Calculated properties

| Compound | Symmetry | Functional | Result |
|---|---|---|---|
| Mn₂CoSnC | C2/m, #12 | DFT-r2SCAN | states at Fermi level with spin-orbit coupling 0.45 per eV per atom |
| FePt₇Cu₄ | C2/m, #12 | DFT-r2SCAN | states at Fermi level with spin-orbit coupling 0.57 per eV per atom; cohesive energy with spin-orbit coupling 4.85 eV/atom |
| YPt₃Zn₂ | P6₃/mmc, #194 | DFT-r2SCAN | states at Fermi level with spin-orbit coupling 0.38 per eV per atom; cohesive energy with spin-orbit coupling 4.61 eV/atom |
| MnCoSb₂ | Pmma, #51 | DFT-r2SCAN | states at Fermi level with spin-orbit coupling 0.49 per eV per atom |
| Pt₃Cu₄Zn | Immm, #71 | DFT-r2SCAN | states at Fermi level with spin-orbit coupling 0.31 per eV per atom; cohesive energy with spin-orbit coupling 4.31 eV/atom |
| Ni₂RhPt | P4/mmm, #123 | DFT-r2SCAN | states at Fermi level with spin-orbit coupling 1.22 per eV per atom; cohesive energy with spin-orbit coupling 4.93 eV/atom |
| Ni₂Cu₃Au₂ | C2/m, #12 | DFT-r2SCAN | states at Fermi level with spin-orbit coupling 0.45 per eV per atom |
| Hf₇Co₂Sn₂ | Imm2, #44 | DFT-r2SCAN | states at Fermi level with spin-orbit coupling 0.80 per eV per atom |
| Sr₂ZnPtO₆ | P2₁/c, #14 | DFT-r2SCAN | states at Fermi level with spin-orbit coupling 0.25 per eV per atom |
| Pd₃Bi₂Se₂ | I2₁3, #199 | DFT-r2SCAN | states at Fermi level with spin-orbit coupling 0.28 per eV per atom |
| Y₂Pt₉Ga | P4/mmm, #123 | DFT-r2SCAN | states at Fermi level with spin-orbit coupling 0.74 per eV per atom |
| Ta₂MoTe₆ | C2/m, #12 | r2SCAN+rVV10 | states at Fermi level with spin-orbit coupling 0.27 per eV per atom |
| SrAuZn₂Sn | I4mm, #107 | DFT-r2SCAN | states at Fermi level with spin-orbit coupling 0.32 per eV per atom |
| Pt₆Zn₈Al | R-3, #148 | DFT-r2SCAN | states at Fermi level with spin-orbit coupling 0.35 per eV per atom; cohesive energy with spin-orbit coupling 3.59 eV/atom |
| Hf₃MoFe₈ | R3m, #160 | DFT-r2SCAN | states at Fermi level with spin-orbit coupling 0.57 per eV per atom |
| Ba₆NiPtAu₂ | R3, #146 | DFT-r2SCAN | states at Fermi level with spin-orbit coupling 0.45 per eV per atom |
| Co3Te2Se2 | C2/m | DFT-r2SCAN | states at Fermi level with spin-orbit coupling 0.32 per eV per atom |
| LaAu | Pnma | DFT-r2SCAN | states at Fermi level with spin-orbit coupling 0.66 per eV per atom |
| Hf₂MoPt | P4/mmm, #123 | DFT-r2SCAN | states at Fermi level with spin-orbit coupling 0.64 per eV per atom |
| ordered YHf₀.₅Zr₀.₅As₂ | P2/m, #10 | DFT-r2SCAN | states at Fermi level with spin-orbit coupling 0.41 per eV per atom |
| TaNbInC | P-6m2, #187 | DFT-r2SCAN | states at Fermi level with spin-orbit coupling 0.42 per eV per atom |
| Ca₃NiSn₃ | C2/m, #12 | DFT-r2SCAN | states at Fermi level with spin-orbit coupling 0.36 per eV per atom |
| Sc₃Cu₂Au | P-3m1, #164 | DFT-r2SCAN | states at Fermi level with spin-orbit coupling 0.61 per eV per atom |
| Sr2LaSb2 | P-3m1 | r2SCAN+rVV10 | states at Fermi level with spin-orbit coupling 0.44 per eV per atom |
| FeAm₄OS₆ | P6₃mc, #186 | DFT-r2SCAN | states at Fermi level with spin-orbit coupling 1.10 per eV per atom |
| La8Ir2Pt3 | C2/m | DFT-r2SCAN | states at Fermi level with spin-orbit coupling 0.78 per eV per atom; cohesive energy with spin-orbit coupling 5.40 eV/atom |
| Mg₂PtAu | P4/mmm, #123 | DFT-r2SCAN | states at Fermi level with spin-orbit coupling 0.31 per eV per atom |
| Ca₂PtAg | Fm-3m, #225 | DFT-r2SCAN | states at Fermi level with spin-orbit coupling 0.56 per eV per atom |
| KPtUS₃ | Cmcm, #63 | DFT-r2SCAN | states at Fermi level with spin-orbit coupling 0.42 per eV per atom |
| SnIrS₄ | P2/m, #10 | r2SCAN+rVV10 | states at Fermi level with spin-orbit coupling 0.61 per eV per atom |
| Rb₄IrF₁₀ | I4/m, #87 | DFT-r2SCAN | states at Fermi level with spin-orbit coupling 0.59 per eV per atom; cohesive energy with spin-orbit coupling 3.49 eV/atom |
| Zr₃Ti₂Pt₃ | P6₃/mcm, #193 | DFT-r2SCAN | states at Fermi level with spin-orbit coupling 0.71 per eV per atom; cohesive energy with spin-orbit coupling 6.16 eV/atom |